Simulation summary

compound  symmetry  method  formation energy per atom [eV/atom]
orthorhombic Sc$_{2}$Te$_{3}$  Fddd  r2SCAN+rVV10  -1.4
orthorhombic Zr$_{2}$Al  Fddd  GGA-PBE  -0.3
NpPd2Ge2  I4/mmm  GGA-PBE  -0.5
tetragonal BeB$_{2}$CN$_{4}$  I$\bar{4}$  r²SCAN  -0.8
VMnNi6  P4/mmm  r2SCAN+rVV10  -0.2
rhombohedral AlSbF$_{6}$  R$\bar{3}$  r2SCAN+rVV10  -3.1
hexagonal KTiTe$_{2}$  P$\bar{6}$m2  r²SCAN  -1.0
tetragonal Mn$_{2}$WO$_{6}$  P4$_{2}$/mnm  r2SCAN+rVV10  -2.2